With rev-vdW-DF2//r2SCAN+rVV10, we obtain for the etch step (*O)SiF3 + HF(g) + NH3(g) → *OH + NH3(g) + SiF4(g) (HF breaking the last Si-O back bond, with NH3 as the proton's relay; once the site has reacted with 1 HF) on amorphous SiO2 with 4.1 OH per nm² (at a site where one Si atom starts bonded to F at 1.56, F at 1.57, F at 1.57, O at 1.59 Å, 1.45 nm² cell) (remark: r2SCAN+rVV10 missed its lab check on barriers; a barrierless path may exist; a better way to the gas may need less; a higher saddle may lie on the way; one patch of a glass that a learned potential made; one site of one small amorphous model; the saddle covers only a later part of the step; the surface is metastable, as it has a lower form) an overall barrier (largest rise from any state to a later one, desorption included) of 1.59 eV.